At the HSE06 on r2SCAN geometries level, an O atom (bonded to 3 Ga; 3.96 Å from the defect) at an O vacancy (charge +2; the missing O was bonded to 3 Ga; nearest metals Ga at 2.0 Å, Ga at 2.2 Å, Ga at 2.6 Å, Ga at 3.1 Å and Ga at 3.4 Å) in amorphous Ga2O3 (remark: such values missed their lab check; a learned potential made the glass) shows a quadrupole coupling C_Q of ¹⁷O of 5.27 MHz.

At the r²SCAN level, an O atom (bonded to 4 In; 3.56 Å from the defect) at interstitial H (charge +1; as a hydroxyl; nearest metals Zn at 2.4 Å, Zn at 2.5 Å, In at 2.6 Å, Zn at 2.6 Å and Zn at 3.0 Å) in a-InZnO (In:Zn = 2:1) (remark: such values missed their lab check; a learned potential made the glass) shows a quadrupole coupling C_Q of ¹⁷O of 4.72 MHz and a field-gradient asymmetry η of 0.41.

At the LAK on r2SCAN geometries level, an O atom (bonded to 3 Ga; 3.03 Å from the defect) at interstitial H (charge -1; as a hydroxyl; nearest metals Ga at 2.3 Å, Ga at 2.4 Å, Ga at 2.6 Å, Zn at 2.7 Å and Ga at 3.1 Å) in a-GaZnO (Ga:Zn = 5:1) (remark: such values missed their lab check; a learned potential made the glass; metals trap two of the electrons) shows a quadrupole coupling C_Q of ¹⁷O of 4.62 MHz.

According to r²SCAN, an O atom (bonded to 1 Ga and 3 Zn; to 1 Ga and 2 Zn without the defect; 3.69 Å from the defect) at an O vacancy (charge 0; the missing O was bonded to 1 Ga and 3 Zn; nearest metals Ga at 1.4 Å, Zn at 1.7 Å, Zn at 2.0 Å, Zn at 2.3 Å and Zn at 3.4 Å) in amorphous Ga-Zn oxide (Ga:Zn = 1:5) (remark: such values missed their lab check; a learned potential made the glass) has a quadrupole coupling C_Q of ¹⁷O of -1.11 MHz and a field-gradient asymmetry η of 0.43.

According to HSE06 on r2SCAN geometries, an O atom (bonded to 1 In and 2 Ga; 2.97 Å from the defect) at interstitial H (charge -1; as H on metal; nearest metals Ga at 1.5 Å, In at 2.2 Å, Ga at 2.7 Å, Ga at 3.1 Å and Ga at 3.2 Å) in a-InGaO (In:Ga = 1:5) (remark: such values missed their lab check; a learned potential made the glass; usually not the lowest form at this charge) has a quadrupole coupling C_Q of ¹⁷O of 5.04 MHz.

According to r²SCAN, an O atom (bonded to 2 In and 1 Ga; 2.87 Å from the defect) at an O vacancy holding one H (charge -1; as H on metal; the missing O was bonded to 1 In and 2 Ga; nearest metals Ga at 1.8 Å, In at 2.4 Å, Ga at 2.8 Å, In at 3.4 Å and Ga at 3.5 Å) in amorphous In-Ga-Zn-O (In:Ga:Zn = 3:2:1) (remark: such values missed their lab check; a learned potential made the glass; it may ionize in a larger cell; metals trap two of the electrons, and in HSE06 such forms are almost never as stable as charge +1) has a quadrupole coupling C_Q of ¹⁷O of 5.65 MHz and a field-gradient asymmetry η of 0.50.

According to HSE06 on r2SCAN geometries, an O atom (bonded to 2 In and 2 Zn; 3.16 Å from the defect) at interstitial H (charge +1; as a hydroxyl; nearest metals Zn at 2.4 Å, Zn at 2.5 Å, Zn at 2.6 Å, Zn at 2.7 Å and In at 2.7 Å) in a-InZnO (In:Zn = 1:2) (remark: such values missed their lab check; a learned potential made the glass) has a quadrupole coupling C_Q of ¹⁷O of 1.97 MHz.

At the r²SCAN level, an O atom (bonded to 2 In and 2 Ga at 1.88 to 2.29 Å) in amorphous In-Ga-Zn-O (In:Ga:Zn = 2:3:1) (defect-free, quenched sample 5) (remark: such values missed their lab check; a learned potential made the glass) shows a quadrupole coupling C_Q of ¹⁷O of -2.70 MHz and a field-gradient asymmetry η of 0.71.

At the HSE06 on r2SCAN geometries level, an O atom (bonded to 1 In, 2 Ga and 1 Zn; 2.62 Å from the defect) at interstitial H (charge -1; as H on metal; nearest metals Ga at 1.6 Å, In at 2.6 Å, Ga at 2.7 Å, Zn at 2.7 Å and Ga at 2.8 Å) in amorphous In-Ga-Zn-O (In:Ga:Zn = 2:1:1) (remark: such values missed their lab check; a learned potential made the glass; usually not the lowest form at this charge) shows a quadrupole coupling C_Q of ¹⁷O of 2.18 MHz.

According to r²SCAN, an O atom (neighbours Ga at 1.82 Å (which has 4 O), Ga at 1.89 Å (5 O), Ga at 1.99 Å (5 O); 2.56 Å from the defect) at interstitial H (charge -1; as H on metal; nearest metals Ga at 1.5 Å, Ga at 2.5 Å, Ga at 3.0 Å, Ga at 3.1 Å and Ga at 3.3 Å) in a-InGaO (In:Ga = 1:2) (remark: such values missed their lab check; a learned potential made the glass; usually not the lowest form at this charge) has a quadrupole coupling C_Q of ¹⁷O of 4.32 MHz and a field-gradient asymmetry η of 0.31.

At the HSE06 on r2SCAN geometries level, an O atom (bonded to 1 In, 1 Ga and 1 Zn at 1.81 to 2.11 Å) in amorphous In-Ga-Zn oxide (In:Ga:Zn = 2:1:2) (defect-free, quenched sample 6) (remark: such values missed their lab check; a learned potential made the glass) shows a quadrupole coupling C_Q of ¹⁷O of 4.95 MHz.

According to HSE06 on r2SCAN geometries, an O atom (bonded to 2 Ga and 1 Zn; 2.68 Å from the defect) at an O vacancy (charge 0; the missing O was bonded to 3 Ga; nearest metals Ga at 1.6 Å, Ga at 1.7 Å, Zn at 3.4 Å, Zn at 3.4 Å and Ga at 3.5 Å) in a-GaZnO (Ga:Zn = 2:1) (remark: such values missed their lab check; a learned potential made the glass; includes a lasting rearrangement of the glass) has a quadrupole coupling C_Q of ¹⁷O of 5.31 MHz.

At the r²SCAN level, an O atom (bonded to 3 In and 1 Ga at 1.86 to 2.43 Å) in a-InGaO (In:Ga = 1:1) (defect-free, quenched sample 7) (remark: such values missed their lab check; a learned potential made the glass; the sign means little, as η is near 1) shows a quadrupole coupling C_Q of ¹⁷O of -2.62 MHz and a field-gradient asymmetry η of 0.93.

At the HSE06 on r2SCAN geometries level, an O atom (bonded to 2 In and 2 Zn at 2.00 to 2.26 Å) in amorphous In-Ga-Zn-O (In:Ga:Zn = 1:2:1) (defect-free, quenched sample 7) (remark: such values missed their lab check; a learned potential made the glass) shows a quadrupole coupling C_Q of ¹⁷O of -2.56 MHz.

According to LAK on r2SCAN geometries, an O atom (bonded to 4 Zn; 2.77 Å from the defect) at an O vacancy holding one H (charge -1; as H on metal; the missing O was bonded to 1 In and 3 Zn; nearest metals Zn at 1.3 Å, In at 2.0 Å, Zn at 2.1 Å, Zn at 2.3 Å and Zn at 3.1 Å) in amorphous In-Zn oxide (In:Zn = 1:3) (remark: such values missed their lab check; a learned potential made the glass; it may ionize in a larger cell; metals trap two of the electrons, and in HSE06 such forms are almost never as stable as charge +1) has a quadrupole coupling C_Q of ¹⁷O of -2.15 MHz.

According to HSE06 on r2SCAN geometries, an O atom (bonded to 1 In, 1 Ga and 1 Zn; 3.34 Å from the defect) at interstitial H (charge +1; as a hydroxyl; nearest metals Ga at 2.4 Å, Zn at 2.5 Å, In at 2.9 Å, Zn at 3.0 Å and Ga at 3.3 Å) in melt-quenched amorphous InGaZnO4 (quench rate 3 K/ps) (remark: such values missed their lab check; a learned potential made the glass) has a quadrupole coupling C_Q of ¹⁷O of 3.52 MHz.

At the r²SCAN level, an O atom (bonded to 3 In; 3.13 Å from the defect) at interstitial H (charge +1; as a hydroxyl; nearest metals Zn at 2.4 Å, In at 2.7 Å, In at 2.8 Å, Zn at 2.9 Å and Ga at 3.2 Å) in amorphous In-Ga-Zn-O (In:Ga:Zn = 1:4:1) (remark: such values missed their lab check; a learned potential made the glass; the sign means little, as η is near 1) shows a quadrupole coupling C_Q of ¹⁷O of 3.47 MHz and a field-gradient asymmetry η of 0.91.

According to HSE06 on r2SCAN geometries, an O atom (bonded to 1 In, 1 Ga and 1 Zn; 2.79 Å from the defect) at an O vacancy (charge 0; the missing O was bonded to 2 In and 2 Zn; nearest metals In at 1.6 Å, In at 1.8 Å, Zn at 2.3 Å, Zn at 2.5 Å and Zn at 3.2 Å) in amorphous In-Ga-Zn-O (In:Ga:Zn = 3:1:1) (remark: such values missed their lab check; a learned potential made the glass; includes a lasting rearrangement of the glass) has a quadrupole coupling C_Q of ¹⁷O of 5.66 MHz.

According to HSE06 on r2SCAN geometries, an O atom (bonded to 1 In and 3 Zn; 2.61 Å from the defect) at an O vacancy holding one H (charge -1; as H on metal; the missing O was bonded to 3 In; nearest metals In at 1.9 Å, In at 2.0 Å, In at 3.4 Å, In at 3.5 Å and Zn at 3.5 Å) in a-InZnO (In:Zn = 5:1) (remark: such values missed their lab check; a learned potential made the glass; it may ionize in a larger cell; metals trap two of the electrons, and in HSE06 such forms are almost never as stable as charge +1) has a quadrupole coupling C_Q of ¹⁷O of -2.65 MHz.

According to r²SCAN, an O atom (bonded to 2 In and 1 Ga; 3.00 Å from the defect) at interstitial H (charge -1; as H on metal; nearest metals Ga at 1.6 Å, In at 2.5 Å, In at 2.8 Å, In at 3.0 Å and Ga at 3.2 Å) in amorphous In-Ga oxide (In:Ga = 2:1) (remark: such values missed their lab check; a learned potential made the glass; usually not the lowest form at this charge) has a quadrupole coupling C_Q of ¹⁷O of 4.62 MHz and a field-gradient asymmetry η of 0.16.

At the LAK on r2SCAN geometries level, an O atom (bonded to 2 Ga and 1 Zn; 3.22 Å from the defect) at interstitial H (charge -1; as a hydroxyl; nearest metals Zn at 2.5 Å, Zn at 2.6 Å, Zn at 3.0 Å, Ga at 3.0 Å and Zn at 3.2 Å) in a-GaZnO (Ga:Zn = 1:1) (remark: such values missed their lab check; a learned potential made the glass; metals trap two of the electrons) shows a quadrupole coupling C_Q of ¹⁷O of 3.96 MHz.

At the HSE06 on r2SCAN geometries level, an O atom (bonded to 4 In; to 3 In without the defect; 3.91 Å from the defect) at an O vacancy (charge +2; the missing O was bonded to 3 In and 1 Ga; nearest metals Ga at 2.3 Å, In at 2.6 Å, In at 2.6 Å, In at 2.6 Å and Zn at 2.7 Å) in amorphous In-Ga-Zn oxide (In:Ga:Zn = 4:1:1) (remark: such values missed their lab check; a learned potential made the glass; the sign means little, as η is near 1) shows a quadrupole coupling C_Q of ¹⁷O of -3.10 MHz.

At the LAK on r2SCAN geometries level, an O atom (bonded to 1 In and 3 Zn; 3.13 Å from the defect) at an O vacancy with one H 2.3 Å away (charge -1; as H on metal; the missing O was bonded to 1 In and 3 Zn; the metals nearest to the vacant site are In at 1.9 Å, Zn at 2.0 Å, Zn at 2.2 Å, Zn at 2.2 Å and In at 3.0 Å) in a-InZnO (In:Zn = 1:1) (remark: such values missed their lab check; a learned potential made the glass; it may ionize in a larger cell; metals trap two of the electrons, and in HSE06 such forms are almost never as stable as charge +1) shows a quadrupole coupling C_Q of ¹⁷O of -1.50 MHz.

At the HSE06 on r2SCAN geometries level, an O atom (bonded to 2 In and 2 Zn; 3.09 Å from the defect) at interstitial H (charge -1; as H on metal; nearest metals Zn at 1.6 Å, Zn at 1.7 Å, In at 2.9 Å, In at 2.9 Å and Zn at 3.0 Å) in amorphous In-Ga-Zn-O (In:Ga:Zn = 1:1:4) (remark: such values missed their lab check; a learned potential made the glass; usually not the lowest form at this charge) shows a quadrupole coupling C_Q of ¹⁷O of -2.47 MHz.

According to HSE06 on r2SCAN geometries, an O atom (bonded to 2 In and 2 Zn; 3.01 Å from the defect) at an O vacancy (charge 0; the missing O was bonded to 4 Zn; nearest metals Zn at 1.6 Å, Zn at 1.6 Å, Zn at 1.7 Å, Zn at 2.1 Å and Ga at 3.5 Å) in amorphous In-Ga-Zn-O (In:Ga:Zn = 5:1:6) (remark: such values missed their lab check; a learned potential made the glass) has a quadrupole coupling C_Q of ¹⁷O of 4.11 MHz.

At the r²SCAN level, an O atom (bonded to 2 Ga and 1 Zn; 3.30 Å from the defect) at an O vacancy holding one H (charge -1; as H on metal; the missing O was bonded to 1 Ga and 3 Zn; nearest metals Zn at 1.5 Å, Ga at 1.7 Å, Zn at 2.0 Å, Zn at 2.3 Å and Ga at 3.4 Å) in amorphous In-Ga-Zn-O (In:Ga:Zn = 1:3:6) (remark: such values missed their lab check; a learned potential made the glass; metals trap two of the electrons, and in HSE06 such forms are almost never as stable as charge +1) shows a quadrupole coupling C_Q of ¹⁷O of 5.66 MHz and a field-gradient asymmetry η of 0.37.

At the HSE06 on r2SCAN geometries level, an O atom (bonded to 3 In and 1 Zn at 2.10 to 2.20 Å) in amorphous In-Ga-Zn-O (In:Ga:Zn = 10:1:1) (defect-free, quenched sample 7) (remark: such values missed their lab check; a learned potential made the glass) shows a quadrupole coupling C_Q of ¹⁷O of 3.30 MHz.

According to HSE06 on r2SCAN geometries, an O atom (bonded to 4 In at 2.13 to 2.41 Å) in amorphous In2O3 (a-In2O3) (defect-free, quenched sample 6) (remark: such values missed their lab check; a learned potential made the glass) has a quadrupole coupling C_Q of ¹⁷O of 2.76 MHz.

At the HSE06 on r2SCAN geometries level, an O atom (bonded to 1 In and 3 Zn at 1.88 to 2.15 Å) in a-InZnO (In:Zn = 1:5) (defect-free, quenched sample 6) (remark: such values missed their lab check; a learned potential made the glass) shows a quadrupole coupling C_Q of ¹⁷O of 2.40 MHz.